DFT results

[PBE+D3(BJ)] Pt4S3Se4Te (Cm): mean atomic volume = 20.4 Å^3/atom
[PET-MAD-S 1.6+D3(BJ) (machine-learned potential)] MoZrLiNaO6 (R3): lowest optical-branch frequency at the BZ center (negative for an imaginary mode) = 130.1 cm^-1
[DFT-LDA] PbSnSTe (Pmm2), -0.5% biaxial strain in the (001) plane: mean atomic volume = 29.0 Å^3/atom
[LDA+U] Ti2Sc2Se7 (C2/m): effective mass of electrons = 0.70 m_e
[SevenNet-l3i5 (machine-learned potential)] Ti2PbSrO6 (Fm-3m): G_VRH = 93.06 GPa, polycrystalline Young's modulus (Hill) = 235.4 GPa, elastic stiffness coefficient c11 = 291.7 GPa, elastic stiffness coefficient c12 = 104.6 GPa, elastic stiffness coefficient c44 = 92.73 GPa, polycrystalline Poisson's ratio ν (Hill average) = 0.265
[PET-OMat-S (machine-learned potential)] TiZrMn2O6 (R3): lowest optical-branch frequency at the BZ center (negative for an imaginary mode) = 145.2 cm^-1
[DFT (PBEsol)] FeMn2Te3 (R-3c), +3% biaxial strain in the (0001) plane: lattice strain Δd/d_0 of the (0001) planes = -0.653 %
[DFT (PBEsol)] ε-Ag3Sn (Pmmn), -1.2% biaxial strain in the (001) plane: calculated band gap = 0.00 eV; vs expt.: unstrained Ag3Sn (Pmmn): band gap = 0 eV (a metal, no gap)